PBEsol on HSE06 geometries run on monoclinic HfO2 in P21/c, interstitial Co, charge +2, spin 1/2, about Ci symmetry, nucleus: O with 4 Hf at 2.16 to 2.27 Å, 2.61 Å from the atom with the most spin, mean of 2 alike finished: isotropic ¹⁷O hyperfine constant A_iso = -16.6 MHz, uniaxial hyperfine constant b of the oxygen-17 nucleus (A∥ = a + 2b) = -6.06 MHz, ¹⁷O quadrupole coupling constant = 1.23 MHz, atomic spin population (Voronoi partitioning) = 0.037 electrons
PBEsol on HSE06 geometries run on alpha-quartz SiO2 in P3221, P on Si's site next to interstitial H, charge +1, spin 1/2, about C1 symmetry, nucleus: O with 1 P at 1.55 Å and 1 Si at 1.69 Å, 1.55 Å from the atom with the most spin (remark: this charge is never the stable one) finished: isotropic ¹⁷O hyperfine constant A_iso = -18.9 MHz, uniaxial hyperfine constant b of the oxygen-17 nucleus (A∥ = a + 2b) = -19.7 MHz, ¹⁷O quadrupole coupling constant = -6.23 MHz, atomic spin population (Voronoi partitioning) = 0.108 electrons